First-principles data

- CdHgSTe (P3m1, No. 156), neutral cadmium-site vacancy (V<sub>Cd</sub>), +0.8% biaxial strain in the (0001) plane of the ordered structure, 36-atom supercell: PBE total spin magnetic moment of the cell 0.000 Bohr magnetons, maximum spin magnetic moment on a single atom 0.000 Bohr magnetons
- tetragonal TlInSe2 (I4/mcm), Mg substituting for Tl, 25% Mg: PBE total spin magnetic moment of the cell 0.945 Bohr magnetons, maximum spin magnetic moment on a single atom 0.059 Bohr magnetons
- SnSiC2 (P3m1), P substituting for Si (site 1 of 2), 1 in 8: LDA (remark: doubtful) total spin magnetic moment of the cell 0.000 Bohr magnetons, maximum spin magnetic moment on a single atom 0.000 Bohr magnetons
- BiSb3Se3Te3 (Cm), Cl substituting for Se (next to 6 Sb), 1 in 9: revPBE+D3(BJ) (remark: doubtful) total spin magnetic moment of the cell 0.001 Bohr magnetons, maximum spin magnetic moment on a single atom 0.001 Bohr magnetons
- In<sub>5</sub>AlAs<sub>6</sub> (P3m1, No. 156), neutral arsenic-site vacancy (V<sub>As</sub>) (site 3 of 6), 36-site supercell: PBEsol0 (remark: doubtful) total spin magnetic moment of the cell 0.997 Bohr magnetons
- wurtzite zinc telluride (P6<sub>3</sub>mc, No. 186), bismuth substitutional on tellurium (Bi<sub>Te</sub>), 1 out of 18: PBEsol (remark: doubtful) total spin magnetic moment of the cell 0.470 Bohr magnetons, maximum spin magnetic moment on a single atom 0.049 Bohr magnetons
- H<sub>4</sub>NF phase I, oxygen substitutional on fluorine (O<sub>F</sub>), 25% O doping: LDA total spin magnetic moment of the cell 1 Bohr magnetons, maximum spin magnetic moment on a single atom 0.517 Bohr magnetons
- R-phase bismuth iron oxide, neutral iron-on-bismuth antisite (Fe<sub>Bi</sub>), 30-site supercell: LDA total spin magnetic moment of the cell 5 Bohr magnetons, maximum spin magnetic moment on a single atom 4.037 Bohr magnetons
- MoO2Br2, Cl substituting for O (site 2 of 2) in a sheet, 12.5% Cl: PBE (remark: doubtful: the moment doesn't fit the electron count, so bands are partly filled on this k-mesh) total spin magnetic moment of the cell 0.778 Bohr magnetons, maximum spin magnetic moment on a single atom 0.314 Bohr magnetons
- LaYTa2O8 (C2), neutral Y-on-Ta antisite (site 2 of 2), 24-atom cell: LAK total spin magnetic moment of the cell 2 Bohr magnetons, maximum spin magnetic moment on a single atom 0.482 Bohr magnetons
- 4H-zinc(II) sulfide (P6<sub>3</sub>mc, No. 186), indium substitutional on zinc (In<sub>Zn</sub>) (site 1 of 2), 1 out of 16: r²SCAN (remark: doubtful: the moment doesn't fit the electron count, so bands are partly filled on this k-mesh) total spin magnetic moment of the cell 0.778 Bohr magnetons, maximum spin magnetic moment on a single atom 0.151 Bohr magnetons
- Cd<sub>3</sub>Se<sub>2</sub>Te (P3m1, No. 156), arsenic substitutional on tellurium (As<sub>Te</sub>), 1 out of 4: r2SCAN+D3(BJ) (remark: doubtful: the moment doesn't fit the electron count, so bands are partly filled on this k-mesh) total spin magnetic moment of the cell 0.555 Bohr magnetons, maximum spin magnetic moment on a single atom 0.129 Bohr magnetons
- scandium orthoaluminate (ScAlO<sub>3</sub>) (R3m, No. 160), titanium substitutional on scandium (Ti<sub>Sc</sub>), 1 out of 7: PBEsol+U total spin magnetic moment of the cell 1 Bohr magnetons, maximum spin magnetic moment on a single atom 0.889 Bohr magnetons
- ordered Ge<sub>0.125</sub>Si<sub>0.875</sub>C (P3m1, No. 156), gallium substitutional on silicon (Ga<sub>Si</sub>) (site 6 of 7), 14.3% Ga doping: PBE+D3(BJ) (remark: doubtful) total spin magnetic moment of the cell 0.012 Bohr magnetons, maximum spin magnetic moment on a single atom 0.036 Bohr magnetons
- AlBP<sub>2</sub> (P3m1, No. 156), silicon substitutional on boron (Si<sub>B</sub>) (site 3 of 3), 1 out of 9: HSE06 (remark: doubtful) total spin magnetic moment of the cell 0.500 Bohr magnetons, maximum spin magnetic moment on a single atom 0.056 Bohr magnetons
- VF4, Sb substituting for V in a sheet, 1 in 4: r²SCAN total spin magnetic moment of the cell 4 Bohr magnetons, maximum spin magnetic moment on a single atom 1.302 Bohr magnetons
- Mg<sub>2</sub>ZnO<sub>3</sub> (P-3m1, No. 164), nitrogen substitutional on oxygen (N<sub>O</sub>) (next to 1 Mg and 4 Zn), 4.17% N doping: r²SCAN total spin magnetic moment of the cell 1 Bohr magnetons, maximum spin magnetic moment on a single atom 0.506 Bohr magnetons
- Ge<sub>2</sub>PBr, carbon substitutional on phosphorus (C<sub>P</sub>) in a sheet, +2% in-plane biaxial strain, 1 in 8 substituted: PBE (remark: doubtful) total spin magnetic moment of the cell 0.279 Bohr magnetons, maximum spin magnetic moment on a single atom 0.031 Bohr magnetons
- zirconium chloronitride (ZrNCl), neutral nitrogen-site vacancy (V<sub>N</sub>) in a sheet, 24-site supercell: AM05 (remark: doubtful: the moment doesn't fit the electron count, so bands are partly filled on this k-mesh) total spin magnetic moment of the cell 0.556 Bohr magnetons, maximum spin magnetic moment on a single atom 0.081 Bohr magnetons
- ordered AlP<sub>0.6</sub>As<sub>0.4</sub> (R3m, No. 160), germanium substitutional on arsenic (Ge<sub>As</sub>) (site 1 of 2), 1 out of 8: PBE+D3(BJ) (remark: doubtful: the moment doesn't fit the electron count, so bands are partly filled on this k-mesh) total spin magnetic moment of the cell 0.556 Bohr magnetons, maximum spin magnetic moment on a single atom 0.242 Bohr magnetons
- cotunnite-type SnCl2 (Pnma), In substituting for Sn, 1 in 8: PBE total spin magnetic moment of the cell 1 Bohr magnetons, maximum spin magnetic moment on a single atom 0.290 Bohr magnetons
- zinc blende aluminium antimonide, neutral aluminum-on-antimony antisite (Al<sub>Sb</sub>), 32-site supercell: HSE06 total spin magnetic moment of the cell 2 Bohr magnetons, maximum spin magnetic moment on a single atom 0.121 Bohr magnetons
- GaAl2N3 (P3m1), C substituting for N (site 2 of 6), 16.7% C: r²SCAN (remark: doubtful) total spin magnetic moment of the cell 0.235 Bohr magnetons, maximum spin magnetic moment on a single atom 0.076 Bohr magnetons
- K<sub>5</sub>AuPAs (P6<sub>3</sub>mc, No. 186), neutral arsenic-site vacancy (V<sub>As</sub>), 32-site supercell: LDA (remark: doubtful: the moment doesn't fit the electron count, so bands are partly filled on this k-mesh) total spin magnetic moment of the cell 0.599 Bohr magnetons, maximum spin magnetic moment on a single atom 0.028 Bohr magnetons
- sodium iodide (NaI) (Fm-3m, No. 225), neutral native iodine interstitial (I<sub>i</sub>), 32-site supercell: optB86b-vdW total spin magnetic moment of the cell 1 Bohr magnetons, maximum spin magnetic moment on a single atom 0.271 Bohr magnetons
- caesium aluminate (CsAlO<sub>2</sub>) (Fd-3m, No. 227), nitrogen substitutional on oxygen (N<sub>O</sub>), 1 out of 16: LDA total spin magnetic moment of the cell 1 Bohr magnetons
- Na<sub>2</sub>LiN<sub>3</sub>O<sub>6</sub> (Cm, No. 8), neutral sodium-site vacancy (V<sub>Na</sub>), 24-site supercell: RPBE total spin magnetic moment of the cell 1 Bohr magnetons, maximum spin magnetic moment on a single atom 0.302 Bohr magnetons
- dicopper oxide (Cu<sub>2</sub>O) (Pn-3m, No. 224), neutral fluorine interstitial (F<sub>i</sub>), 24-site supercell: PBEsol (remark: doubtful: the moment doesn't fit the electron count, so bands are partly filled on this k-mesh) total spin magnetic moment of the cell 0.703 Bohr magnetons, maximum spin magnetic moment on a single atom 0.081 Bohr magnetons
- SbVS<sub>4</sub> (P-6m2, No. 187), titanium substitutional on vanadium (Ti<sub>V</sub>), 1 out of 4: LDA (remark: doubtful) total spin magnetic moment of the cell 2.979 Bohr magnetons, maximum spin magnetic moment on a single atom 1.038 Bohr magnetons
- Ti<sub>3</sub>VSi<sub>4</sub> (Pmmm, No. 47), manganese substitutional on titanium (Mn<sub>Ti</sub>) (site 2 of 3), 16.7% Mn doping: r²SCAN (remark: doubtful) total spin magnetic moment of the cell 2.277 Bohr magnetons
- KNaSe (F-43m, No. 216), arsenic substitutional on selenium (As<sub>Se</sub>), 1 out of 8: r²SCAN total spin magnetic moment of the cell 1 Bohr magnetons
- sulvanite Cu3VS4 (P-43m), Mo substituting for V, 1 in 4: r2SCAN+D3(BJ)-ATM total spin magnetic moment of the cell 1 Bohr magnetons, maximum spin magnetic moment on a single atom 0.437 Bohr magnetons